First-principles data

HfZr2Al12C12 in P-3m1 was studied in DFT-r2SCAN, where its heat of formation equals -0.40 eV atom⁻¹. copper(II) chromate in No. 2 was studied in r²SCAN+U+rVV10, where its calculated density equals 3.80 g cm⁻³ and its signed distance to the hull of all other phases (positive above) equals 26 meV/atom. Ba2NiO6Pt in No. 166 was studied in r²SCAN+U (remark: the magnetic order is undecided), where its magnetization M equals 0.21 Bohr magnetons per atom. S24Sc4Zr9(010) in No. 12 was studied in r²SCAN+rVV10, where its surface energy per unit area equals 0.90 J m⁻².